compound	system	theory	shortest bond from adsorbate O to surface Pt [angstrom]
RuO4 adsorbed on bare Pt(111)	coverage 0.94 per nm², intact	vdW-DF2	2.09